First-principles data

| Compound | System | Functional | Remark | Hf 4f7/2 relative binding energy (substrate line set to zero) [eV] |
|---|---|---|---|---|
| pristine ($\bar{1}$11) facet of m-HfO$_2$ | surface Hf atom (bonded to 6 O, and to O of the adsorbate; 1.4 Å below the adsorbate-free surface's top heavy atom; one of 3 alike) beside intact adsorbed dicobalt hexacarbonyl tert-butylacetylene, surface coverage 0.76 nm⁻² | PBEsol ΔSCF on r2SCAN+rVV10 geometries | its lab check passed, but had no case like this; at best metastable, as a reacted form is lower; less sure, as electrons probably drifted into a level that the hole pulls down; less sure for a transition metal in a compound | 0.09 |